* La2InGa2 (P4/mbm): r2SCAN meta-GGA nearest neighbours (Ga–Ga) 2.60 Å, nearest neighbours (In–Ga) 2.98 Å, nearest neighbours (La–Ga) 3.19 Å
* lutetium pyrogermanate (P-1): r2SCAN meta-GGA nearest neighbours (Ge–O) 1.74 Å, nearest neighbours (Lu–O) 2.18 Å
* AgGaY (C2/m): r2SCAN meta-GGA nearest neighbours (Ga–Ga) 2.52 Å, nearest neighbours (Ag–Ga) 2.61 Å, nearest neighbours (Y–Ag) 3.09 Å
* LiPaCSe (R-3m): r2SCAN meta-GGA nearest neighbours (Pa–C) 2.31 Å, nearest neighbours (Li–Se) 2.46 Å
* NpB2O6 (C2): r2SCAN+rVV10 nearest neighbours (B–O) 1.33 Å, nearest neighbours (Np–O) 1.75 Å
* Cl2Po2Th (C2/m): r2SCAN+rVV10 nearest neighbours (Th–Cl) 2.77 Å, nearest neighbours (Po–Po) 3.04 Å
* Ca3Cu6Ga5 (Immm): r2SCAN meta-GGA nearest neighbours (Cu–Ga) 2.47 Å, nearest neighbours (Ca–Cu) 2.91 Å
* C4CaCo3O12 (P1): r2SCAN+U nearest neighbours (C–O) 1.28 Å, nearest neighbours (Co–O) 2.05 Å, nearest neighbours (Ca–O) 2.38 Å
* VCrFe14 (Cmmm): r2SCAN meta-GGA nearest neighbours (Fe–Fe) 2.47 Å, nearest neighbours (Cr–Fe) 2.49 Å, nearest neighbours (V–Fe) 2.49 Å
* TaNSe (R-3m): r2SCAN+rVV10 nearest neighbours (Ta–N) 2.08 Å, nearest neighbours (Ta–Se) 2.67 Å
* C14H10CuO4 (P21/c): r2SCAN+rVV10 nearest neighbours (H–C) 1.08 Å, nearest neighbours (C–O) 1.29 Å, nearest neighbours (Cu–O) 1.90 Å
* Sc3Pt4Ge4 (Immm): r2SCAN meta-GGA nearest neighbours (Pt–Ge) 2.44 Å, nearest neighbours (Sc–Ge) 2.90 Å
* BaPtZn (Pnma): r2SCAN meta-GGA nearest neighbours (Pt–Zn) 2.56 Å, nearest neighbours (Ba–Pt) 3.22 Å
* Cs2O4SnTi (Pmmn): r2SCAN meta-GGA nearest neighbours (Ti–O) 1.79 Å, nearest neighbours (Sn–O) 2.04 Å, nearest neighbours (Cs–O) 3.11 Å
* SSe2Y (Cmcm): r2SCAN+rVV10 nearest neighbours (Se–Se) 2.71 Å, nearest neighbours (Y–S) 2.80 Å
* Ag2BiO6Te (R-3): r2SCAN meta-GGA nearest neighbours (Te–O) 1.94 Å, nearest neighbours (Ag–O) 2.27 Å, nearest neighbours (Bi–O) 2.29 Å
* TlMnBr2F (P4/mmm): r2SCAN+U+rVV10 nearest neighbours (Mn–F) 2.01 Å, nearest neighbours (Mn–Br) 2.73 Å, nearest neighbours (Tl–Br) 3.39 Å
* AsS5Y6 (C2/m): r2SCAN meta-GGA nearest neighbours (Y–S) 2.77 Å, nearest neighbours (Y–As) 2.81 Å
* In3Pd2Y (Immm): r2SCAN meta-GGA nearest neighbours (Pd–In) 2.67 Å, nearest neighbours (Y–Pd) 3.03 Å
* Al2Cu4NiZn (P4/mmm): r2SCAN meta-GGA nearest neighbours (Cu–Al) 2.57 Å, nearest neighbours (Ni–Cu) 2.57 Å, nearest neighbours (Zn–Al) 2.58 Å
* Ga3IrLa2 (Fmmm): r2SCAN meta-GGA nearest neighbours (Ir–Ga) 2.51 Å, nearest neighbours (La–Ir) 3.13 Å, nearest neighbours (La–Ga) 3.21 Å
* CuCm2(SO4)2(TeO3)2 (P-1): r2SCAN meta-GGA nearest neighbours (S–O) 1.46 Å, nearest neighbours (Te–O) 1.89 Å, nearest neighbours (Cu–O) 1.94 Å, nearest neighbours (Cm–O) 2.36 Å
* Co3NbO8 (P1): r2SCAN+U nearest neighbours (Co–O) 1.83 Å, nearest neighbours (Nb–O) 1.87 Å
* cerium sulfide iodide (Pbca): r2SCAN+rVV10 nearest neighbours (Ce–S) 2.83 Å, nearest neighbours (Ce–I) 3.27 Å
* Pt12Sn3W (P4/mmm): r2SCAN meta-GGA nearest neighbours (Pt–Pt) 2.75 Å, nearest neighbours (W–Pt) 2.75 Å, nearest neighbours (Pt–Sn) 2.81 Å
* FrSc5Se8 (C2/m): r2SCAN+rVV10 nearest neighbours (Sc–Se) 2.62 Å, nearest neighbours (Fr–Se) 3.73 Å
* NiMn15O32 (R-3m): r2SCAN+U nearest neighbours (Ni–O) 1.88 Å, nearest neighbours (Mn–O) 1.90 Å
* CsKFeCl4 (P21): r2SCAN+U+rVV10 nearest neighbours (Fe–Cl) 2.28 Å, nearest neighbours (K–Cl) 3.14 Å, nearest neighbours (Cs–Cl) 3.39 Å
* LaBiTe (Pnma): r2SCAN+rVV10 nearest neighbours (Bi–Bi) 3.03 Å, nearest neighbours (La–Te) 3.29 Å
* C28H28P6 (P-1): r2SCAN+rVV10 nearest neighbours (C–H) 1.08 Å, nearest neighbours (C–C) 1.39 Å, nearest neighbours (C–P) 1.83 Å, nearest neighbours (P–P) 2.21 Å
* NPaPbS2 (P4/nmm): r2SCAN+rVV10 nearest neighbours (Pa–N) 2.30 Å, nearest neighbours (Pb–S) 2.67 Å
* CoFr2H6Na (P-3m1): r2SCAN meta-GGA nearest neighbours (Co–H) 1.57 Å, nearest neighbours (Na–H) 2.24 Å, nearest neighbours (Fr–H) 3.12 Å